Simulation summary

a Si dangling bond (backed by three Si) near the interface of HfSiO4 on Si(001), 0.5 Å into the Si from interface 2, the lower (001) face of Si against HfSiO4, total charge 0, reaction: Si• + HCl → Si-Cl + H
functional: hybrid DFT (HSE06)
remark: one path at one site in one model; a route with other bond changes is lower; the released atom ends up bonded, not free; not checked against measurements
transition-state energy relative to the isolated neutral dangling bond and gas-phase HCl: 1.05 eV

C3≡Si• dangling bond near the Al₂O₃/4H-SiC(0001) interface, 0.8 Å into the 4H-SiC from interface 1, the Si face, (0001), of 4H-SiC against Al2O3, total charge 0, reaction: Si• + HCl → Si-Cl + H
functional: RPBE
remark: one path at one site in one model; a doubtful saddle; no saddle lies above both ends; not checked against measurements
transition-state energy relative to the isolated neutral dangling bond and gas-phase HCl: 1.94 eV

silicon dangling bond backed by two Si and one Ge near the interface of SiO₂ on Si₀.₅Ge₀.₅(001) biaxially strained to Si, 0.8 Å into the Si0.5Ge0.5 from interface 2, total charge 0, reaction: Si• + HCl → Si-Cl + H
functional: RPBE
remark: one path at one site in one model; a route with other bond changes is lower; the released atom ends up bonded, not free; more than one step, with one saddle converged; not checked against measurements
transition-state energy relative to the isolated neutral dangling bond and gas-phase HCl: 2.25 eV

As dangling bond (back-bonded to two Ga and one In) near the Al₂O₃/In₀.₅Ga₀.₅As(110) interface, 1.0 Å into the In0.5Ga0.5As from interface 1, the upper (110) face of In0.5Ga0.5As against Al2O3, total charge 0, reaction: among the atoms of As• + HCl, a step that breaks As-Ga, Al-O, Al-O, Al-O, Al-Cl and O-H and forms As-Cl, Ga-O, Al-O, Al-H, O-Al, Al-O and Al-H
functional: HISS
remark: one path at one site in one model; a more direct path may be much lower; may include a change elsewhere in the stack; not checked against measurements
transition-state energy relative to the isolated neutral dangling bond and gas-phase HCl: 2.03 eV